{"compound": "niobium telluride (Nb3Te4)", "space_group": "P63/m, hexagonal", "system": "Nb-site Ag, 1 in 12", "method": "r2SCAN+rVV10+SOC", "D(E) averaged from about 0.4 eV below to about 0.4 eV above EF [states/eV per atom]": 0.411}
{"compound": "lanthanum aluminum oxide (La3Al2O7)", "space_group": "I4/mmm, tetragonal", "method": "BEEF-vdW", "D(E) averaged from about 0.4 eV below to about 0.4 eV above EF [states/eV per atom]": 0.528}
{"compound": "Ru9Ir7 intermetallic", "space_group": "P3m1, trigonal", "method": "DFT-LDA", "D(E) averaged from about 0.4 eV below to about 0.4 eV above EF [states/eV per atom]": 0.926}
{"compound": "Al2 Co2 Cu2 Hf1 Ti1", "space_group": "P-4m2, tetragonal", "system": "neutral Al monovacancy (8-fold site), 32-atom cell", "method": "DFT (r2SCAN)", "D(E) averaged from about 0.4 eV below to about 0.4 eV above EF [states/eV per atom]": 0.690}